{"formula": "Be2 Ge2 P3 Sb1", "sg": "C2", "xc": "DFT (PBEsol)", "remark": "doubtful: the gap is so narrow that the bands may be inverted", "electron effective mass [electron masses]": 0.31}
{"formula": "CrOCl", "case": "sheet, +1% uniaxial strain in its plane, at right angles to a shortest lattice vector", "xc": "LAK", "magnetic moment [μB per atom]": 1.00}
{"formula": "S1 Se1 W3", "sg": "Cmcm", "xc": "BEEF-vdW", "remark": "doubtful", "density of states within about 0.2 eV of the Fermi level [states/eV per atom]": 0.748}
{"formula": "α-CF4", "sg": "C2/c", "case": "at 2 GPa", "xc": "PBEsol+D3(BJ)", "electron effective mass [electron masses]": 1.38}
{"formula": "Co4 Ge2 Nb3 Si2", "sg": "Immm", "xc": "DFT (PBEsol)", "bulk modulus [GPa]": 221}
{"formula": "Mg2CrTaN4", "sg": "P2/m", "xc": "hybrid DFT (HSE06)", "largest spin moment on one atom [μB]": 2.793}
{"formula": "C40 CrSi2", "sg": "P6222", "case": "under uniaxial strain of +0.5% in the [0001] direction", "expt.": "unstrained CrSi2 (P6222): band gap = 0.3 eV (300 K)", "xc": "DFT (LDA)", "calculated band gap [eV]": 0.32}
{"formula": "TiAg", "sg": "Pm-3m", "xc": "AM05", "density of states within about 0.2 eV of the Fermi level [states/eV per atom]": 1.100, "mean Fermi velocity [10⁵ m/s]": 2.721, "spin polarisation near the Fermi level [%]": -2.14, "largest spin moment on one atom [μB]": 0.700}